Calculated properties

When Ba5Mg19Ge12 [P-62m] is calculated with r2SCAN meta-GGA, the shear modulus G is 34 GPa and the Young's modulus of elasticity is 84 GPa.
When PbNb2O6 (11-23) [R3m] is calculated with DFT (PBEsol) (remark: perhaps lowered by a distortion), the E_surf is 0.7 J m-2.
When CuNb8Si2S16F6 [R3m] is calculated with vdW-DF3-opt2, the net spin moment is 0.0 μ_B/atom.
We ran r2SCAN meta-GGA on Ca6Mg21Si2 [R3m] and found that its incompressibility is 36 GPa.
We ran DFT (PBEsol) on the (110) surface of Sc15Ru8IrPt7Si [Cm] and found that its E_surf is 2.1 J m-2.
We ran HSEsol on GdAgHg7Cd3Te4Se8 [P1] and found that its maximum local magnetic moment is 7.01 μB and its net magnetization is 0.11 T.
We ran HSE06 with spin-orbit coupling on PdHf2S4 [C2/m] and found that its E_g,dir − E_g (HSE06+SOC) is 0.00 eV and its E_g(HSE06) − E_g(HSE06+SOC) is 0.03 eV.
When CsGaTe2 [I4/mcm] is calculated with r2SCAN+rVV10, the shear modulus G is 12 GPa and the Young's modulus of elasticity is 31 GPa.
When MgNiGa [P4/nmm] is calculated with r2SCAN meta-GGA, the shear modulus G is 21 GPa and the Young's modulus of elasticity is 57 GPa.
When interstitial H in BiInTeO6 [P312] is calculated with the study of a defect in DD-RSH-CAM (with r2SCAN's lattice and size correction), the DD-RSH-CAM donor ionization energy is 1.29 eV, the DD-RSH-CAM acceptor ionisation energy of the defect, measured from the valence band edge is 2.98 eV, the deepest defect level from the nearest band edge (DD-RSH-CAM) is 1.29 eV and the ΔE_form(H_i, q = +1, E_F = E_VBM) from DD-RSH-CAM with a H2(g) reservoir is -2.56 eV.
When the (131) surface of TiMoB3 [Cmcm] is calculated with r2SCAN meta-GGA, the work function φ is 4.6 eV.
When La2Ni2Al (001) [Immm] is calculated with RPBE, the RPBE molecular adsorption energy of N2 is -0.27 eV.